formula	space group	functional	result
LaCuMgS<sub>3</sub>	P2<sub>1</sub>/m	r2SCAN shifted to the HSE06 gap	refractive index at long wavelengths 2.54; electronic permittivity 6.43; refractive index at 589 nm 2.77; birefringence at long wavelengths 0.138; birefringence at 589 nm 0.208; onset of direct absorption at 1 per μm 2.15 eV
Rb<sub>3</sub>AuCl<sub>2</sub>	I4/mmm	r2SCAN+rVV10 shifted to the HSE06 gap	refractive index at long wavelengths 1.77; electronic permittivity 3.15; refractive index at 589 nm 1.85; birefringence at long wavelengths 0.033; birefringence at 589 nm 0.059; Abbe number 12
Ba5Ge2Te2	Cmce	r2SCAN+rVV10 shifted to the HSE06 gap	refractive index at long wavelengths 3.24; electronic permittivity 10.5; refractive index at 589 nm 3.43; birefringence at long wavelengths 0.274; birefringence at 589 nm 0.350; onset of direct absorption at 1 per μm 0.81 eV
F12NaRb2Sc3	R-3m, No. 166	r2SCAN shifted to the HSE06 gap	refractive index at long wavelengths 1.41; electronic permittivity 1.98; refractive index at 589 nm 1.41; birefringence at long wavelengths 0.039; birefringence at 589 nm 0.041; Abbe number 77
Ba<sub>4</sub>Re<sub>2</sub>O<sub>9</sub>(BO<sub>3</sub>)	Cm	r2SCAN shifted to the HSE06 gap	refractive index at long wavelengths 2.08; electronic permittivity 4.34; refractive index at 589 nm 2.19; birefringence at long wavelengths 0.069; birefringence at 589 nm 0.148; onset of direct absorption at 1 per μm 1.71 eV
CaHf(PO4)2	C2/m	r2SCAN shifted to the HSE06 gap	refractive index at long wavelengths 1.68; electronic permittivity 2.82; refractive index at 589 nm 1.70; birefringence at long wavelengths 0.041; birefringence at 589 nm 0.044; Abbe number 63
Rb<sub>4</sub>K<sub>2</sub>SbAs	P-6m2	r2SCAN+rVV10 shifted to the HSE06 gap	refractive index at long wavelengths 2.56; electronic permittivity 6.55; refractive index at 589 nm 2.57; birefringence at long wavelengths 0.160; birefringence at 589 nm 0.019; onset of direct absorption at 1 per μm 0.89 eV
ordered Cd<sub>0.75</sub>Zn<sub>0.25</sub>O	P-43m	r2SCAN shifted to the HSE06 gap	refractive index at long wavelengths 2.31; electronic permittivity 5.34; refractive index at 589 nm 2.16; onset of direct absorption at 1 per μm 1.21 eV; calculated onset above band gap 0.00 eV; onset of direct absorption at 10 per μm 1.62 eV
Br6Cs2Th	Fm-3m, No. 225	r2SCAN+rVV10 shifted to the HSE06 gap	refractive index at long wavelengths 1.81; electronic permittivity 3.28; refractive index at 589 nm 1.85; Abbe number 31; onset of direct absorption at 1 per μm 5.45 eV; calculated onset above band gap 0.20 eV
C14H14CdN2O5S2	C2/c	r2SCAN+rVV10 shifted to the HSE06 gap	refractive index at long wavelengths 1.79; electronic permittivity 3.21; refractive index at 589 nm 1.84; birefringence at long wavelengths 0.324; birefringence at 589 nm 0.386; Abbe number 21
Cs<sub>5</sub>PtO<sub>2</sub>Se	P4/mmm	r2SCAN+rVV10 shifted to the HSE06 gap	refractive index at long wavelengths 1.90; electronic permittivity 3.63; refractive index at 589 nm 2.00; birefringence at long wavelengths 0.113; birefringence at 589 nm 0.181; onset of direct absorption at 1 per μm 2.59 eV
KNaAgBr<sub>3</sub>	P2<sub>1</sub>/m	r2SCAN+rVV10 shifted to the HSE06 gap	refractive index at long wavelengths 1.78; electronic permittivity 3.15; refractive index at 589 nm 1.82; birefringence at long wavelengths 0.023; birefringence at 589 nm 0.027; Abbe number 25
KBiCdBr<sub>6</sub>	P-31c	r2SCAN shifted to the HSE06 gap + spin-orbit coupling	refractive index at long wavelengths 2.02; electronic permittivity 4.10; refractive index at 589 nm 2.14; birefringence at long wavelengths 0.039; birefringence at 589 nm 0.053; Abbe number 10
KFeAlH<sub>6</sub>	P312	r2SCAN shifted to the HSE06 gap	refractive index at long wavelengths 1.85; electronic permittivity 3.43; refractive index at 589 nm 1.90; birefringence at long wavelengths 0.147; birefringence at 589 nm 0.172; Abbe number 25
C<sub>12</sub>H<sub>16</sub>Br<sub>2</sub>O<sub>2</sub>	P-1	r2SCAN+rVV10 shifted to the HSE06 gap	refractive index at long wavelengths 1.73; electronic permittivity 3.01; refractive index at 589 nm 1.77; birefringence at long wavelengths 0.293; birefringence at 589 nm 0.329; Abbe number 29
Rb<sub>3</sub>Y<sub>3</sub>NpTe<sub>8</sub>	R-3m	r2SCAN+rVV10 shifted to the HSE06 gap	refractive index at long wavelengths 2.44; electronic permittivity 5.96; refractive index at 589 nm 3.05; birefringence at long wavelengths 0.224; birefringence at 589 nm 0.854; onset of direct absorption at 1 per μm 1.97 eV
AlSiAs<sub>3</sub>	Pnma	r2SCAN shifted to the HSE06 gap	refractive index at long wavelengths 3.69; electronic permittivity 13.6; refractive index at 589 nm 4.39; birefringence at long wavelengths 0.074; birefringence at 589 nm 0.090; onset of direct absorption at 1 per μm 1.60 eV
Mn<sub>2</sub>Cm<sub>3</sub>Sb<sub>3</sub>O<sub>14</sub>	R-3m	r2SCAN+U shifted to the HSE06 gap	refractive index at long wavelengths 2.03; electronic permittivity 4.13; refractive index at 589 nm 2.08; birefringence at long wavelengths 0.008; birefringence at 589 nm 0.010; onset of direct absorption at 1 per μm 3.22 eV
Li<sub>2</sub>HgPdF<sub>8</sub>	Cmmm	r2SCAN shifted to the HSE06 gap	refractive index at long wavelengths 1.70; electronic permittivity 2.90; refractive index at 589 nm 1.74; birefringence at long wavelengths 0.107; birefringence at 589 nm 0.119; Abbe number 25
(VO)<sub>2</sub>(SeO<sub>3</sub>)<sub>2</sub>·5H<sub>2</sub>O	C2/c	r2SCAN+U+rVV10 shifted to the HSE06 gap	refractive index at long wavelengths 1.76; electronic permittivity 3.11; refractive index at 589 nm 1.79; birefringence at long wavelengths 0.090; birefringence at 589 nm 0.096; Abbe number 36
LiCuF3	Cc	r2SCAN shifted to the HSE06 gap	refractive index at long wavelengths 1.54; electronic permittivity 2.37; refractive index at 589 nm 1.56; birefringence at long wavelengths 0.046; birefringence at 589 nm 0.052; Abbe number 30
K<sub>3</sub>La<sub>2</sub>BiS<sub>6</sub>	C2/m	r2SCAN shifted to the HSE06 gap + spin-orbit coupling	refractive index at long wavelengths 2.34; electronic permittivity 5.49; refractive index at 589 nm 2.53; birefringence at long wavelengths 0.170; birefringence at 589 nm 0.229; Abbe number 8.5
PtSe<sub>2</sub>Cl<sub>2</sub>	C2/m	r2SCAN+rVV10 shifted to the HSE06 gap	refractive index at long wavelengths 3.20; electronic permittivity 10.2; refractive index at 589 nm 4.59; birefringence at long wavelengths 0.848; birefringence at 589 nm 2.312; onset of direct absorption at 1 per μm 1.76 eV
C<sub>6</sub>H<sub>9</sub>N<sub>3</sub>O<sub>5</sub>S	Cc	r2SCAN+rVV10 shifted to the HSE06 gap	refractive index at long wavelengths 1.69; electronic permittivity 2.87; refractive index at 589 nm 1.72; birefringence at long wavelengths 0.197; birefringence at 589 nm 0.216; Abbe number 33